Simulation summary

We ran HSE06 ΔSCF on an O atom (bonded to 2 O at 1.40 to 1.41 Å with an angle of 107°; bonded to the added O; 6.2 Å into the amorphous InGaZnO4 from the other interface) at interstitial O (charge +2; 6.2 Å into the amorphous InGaZnO4 from the interface) in a stack of a-SiO2 on a-InGaZnO4 (remark: atoms' shifts narrowly missed their lab check; one small model of the interface; includes a wider rearrangement of the stack; an unsure alignment; atoms move off their sites) and found that its O 1s BE shift (reference: mean peak position inside the amorphous InGaZnO4, defect absent) is 5.14 eV.

We ran HSE06 ΔSCF on an O atom (bonded to 2 Al at 1.73 to 1.76 Å with an angle of 115°; 3.3 Å from the defect's centre; 4.7 Å into the amorphous Al2O3 from the other interface) at an O vacancy (charge 0; 5.2 Å into the amorphous Al2O3 from the interface) in a stack of a-ZrO2 on a-Al2O3 (remark: atoms' shifts narrowly missed their lab check; one small model of the interface) and found that its O 1s binding energy shift with respect to the same atom without the defect is -0.05 eV.

When a Ca-for-Al substitution paired with a C-for-Al substitution (Ca_Al–C_Al) in alpha-Al2O3 (space group R-3c) (charge -2, atom: O with 1 C at 1.32 Å, 2 Al at 1.94 to 2.11 Å and 1 Ca at 2.14 Å, 1.3 Å from the defect) is calculated with PBEsol ΔSCF on r2SCAN geometries (remark: such values missed their lab check), the O 1s core-level binding energy shift from the defect-free crystal is 0.68 eV.

We ran PBEsol ΔSCF on r2SCAN geometries on a Ti-for-Hf substitution paired with a Si-for-Hf substitution (Ti_Hf–Si_Hf) in monoclinic HfO2 (charge 0, atom: O with 1 Si at 1.69 Å and 2 Hf at 2.31 to 2.37 Å, 1.7 Å from the defect) (remark: such values missed their lab check) and found that its O 1s core-level shift relative to the same site in the perfect crystal is 0.15 eV and its O 1s BE shift referenced to the mean over O sites in the pristine host is 0.39 eV.

When an O atom (in a molecule with no bond to the surface; bonded to C; accepting an H bond from O) of intact adsorbed tBuCOOH on silylated SiO2 (α-cristobalite, (101) face) with 2.4 –OSi(CH₃)₃ and 2.4 residual OH per nm² (0.61 nm⁻² coverage) is calculated with HSE06 ΔSCF on r2SCAN+rVV10 geometries (remark: not checked against measurements; one of several forms of this termination; at best metastable, as a reacted form is lower), the core-level O 1s binding-energy shift (relative to O bonded to C in gaseous tBuCOOH) is -0.93 eV.

When an O atom (bonded to 1 Al at 1.81 Å and 2 Ga at 1.88 to 1.94 Å; 4.5 Å from the defect's centre; 0.1 Å into the amorphous Al2O3 from the interface) at an O vacancy (charge +2; 0.2 Å into the amorphous InGaZnO4 from the interface) in a stack of a-Al2O3 on a-InGaZnO4 is calculated with r2SCAN ΔSCF on HSE06 geometries (remark: atoms' shifts narrowly missed their lab check; one small model of the interface; includes a wider rearrangement of the stack; not converged with the cell's size), the O 1s binding energy shift with respect to the same atom without the defect is 0.73 eV.

When an O monovacancy paired with a Hf-for-Ge substitution (V_O–Hf_Ge) in α-quartz GeO2 (charge +2, atom: O with 1 Ge at 1.74 Å and 1 Hf at 1.97 Å, 1.9 Å from the defect) is calculated with HSE06 ΔSCF on r2SCAN geometries (remark: such values missed their lab check), the O 1s core-level binding energy shift from the defect-free crystal is 0.23 eV.

When an O atom (neighbours Ga at 1.83 Å (which has 4 O), In at 2.08 Å (5 O), In at 2.20 Å (6 O)) in amorphous In-Ga-O with In:Ga = 1:2 (pristine structure from quench run 3) is calculated with r2SCAN ΔSCF (remark: not checked against measurements; a learned potential made the glass), the O 1s binding energy relative to the average for oxygen in the defect-free film is -0.54 eV.